Calculated properties

| Crystal | Case | Method | Remark | E_f (q = +2) [eV] | E_f (q = +1) [eV] | E_f (q = 0) [eV] |
|---|---|---|---|---|---|---|
| V_Si near the interface of SiO₂ on the 4H polytype of SiC, (11-20) face | 0.7 Å into the 4H-SiC from interface 1, at a site bonded to 3 C + 1 O, Fermi level at the VBM of 4H-SiC, against Si | r²SCAN | one site in one model; the defect moves or rebonds away from this site; includes a wider rearrangement of the stack; not checked against measurements | 2.20 | 3.25 | 5.60 |